Simulation summary

| Compound | Space group | Functional | Remark | Result |
|---|---|---|---|---|
| Sr2GeO4 | Fddd | r2SCAN | - | energy relative to competing phases 22 meV per atom |
| Tl6Cd2Br3Cl7 | Cm | r2SCAN+rVV10 | - | energy relative to competing phases 46 meV per atom |
| Sc3TiTa4C8 | R-3m | r2SCAN | - | energy relative to competing phases 5 meV per atom |
| Ag23PbHgO4(PO4)7 | P1 | r2SCANh | - | energy relative to competing phases 29 meV per atom |
| Cd2InGaGe2N6 | P1 | r2SCAN | - | energy relative to competing phases 13 meV per atom |
| GaTeI | Pnma, No. 62 | r2SCAN+rVV10 | - | energy relative to competing phases -37 meV per atom |
| AuIn | Fm-3m | r2SCAN | with spin-orbit coupling | energy relative to competing phases 75 meV per atom |
| Cs₃KAu₄ | P4/mmm, No. 123 | r2SCAN+rVV10 | with spin-orbit coupling | energy relative to competing phases 35 meV per atom |
| ZnNiIn₄Al₄F₃₀ | P-1, No. 2 | r2SCAN+rVV10 | - | energy relative to competing phases 17 meV per atom; energy of cohesion 4.57 eV/atom |
| IrSiSe | P2₁/c, No. 14 | r2SCAN | - | energy relative to competing phases -30 meV per atom |
| K₆Li₃Al₃Sb₂As₄ | C2/c, No. 15 | r2SCAN+rVV10 | - | energy relative to competing phases 9 meV per atom |
| GdAg8CuHg14Ga8S32 | P1 | r2SCAN | - | energy relative to competing phases 37 meV per atom |
| TlSbSi₂Se₆ | P-1, No. 2 | r2SCAN+rVV10 | - | energy relative to competing phases 28 meV per atom |
| Cs₃RbPtTe | Pmc2₁, No. 26 | r2SCAN+rVV10 | with spin-orbit coupling | energy relative to competing phases 66 meV per atom |
| Sr₂Th₃Ge₃C | P6₃/mcm, No. 193 | r2SCAN | with spin-orbit coupling | energy relative to competing phases 42 meV per atom |
| Nb₄KrF₂₂ | P-1, No. 2 | r2SCAN+rVV10 | - | energy relative to competing phases 18 meV per atom |